Calculated properties

crystal & system & theory & remark & result \\
\hline
amorphous InGaZnO4 & Ga atom (with a share of the trapped electrons; neighbours O at 1.84, 1.88 and 1.98 Å; nearest metal In at 2.65 Å; 2.17 Å from the defect) at an O vacancy holding one H (charge -1; as H on metal; the missing O was bonded to 3 In and 1 Ga; nearest metals Ga at 2.0 Å, Ga at 2.2 Å, In at 2.3 Å, In at 2.3 Å and In at 2.9 Å) & HSE06 ΔSCF on r2SCAN geometries & not checked against measurements; a learned potential made the glass; metals trap two of the electrons, and in HSE06 such forms are almost never as stable as charge +1; includes a lasting rearrangement of the glass; without the cell's charged background, about 0.2 eV higher per unit of positive charge & core-electron binding energy shift ΔCEBE of Ga 2p from the Ga mean in the defect-free film -0.04 eV \\
amorphous SiO2 with 4.1 OH per nm² & Si3H8 adsorbed, 1.45 nm² cell & r2SCAN+rVV10 & one patch of a glass that a learned potential made; the slab has a lower form & Δμ per cell on adsorption (positive for positive end outward) -0.11 e Å; zero-point correction to the adsorption energy, ΔE_ZPE 0.05 eV; harmonic-limit adsorption entropy at 250 °C, 1 bar -172 J/(mol K) \\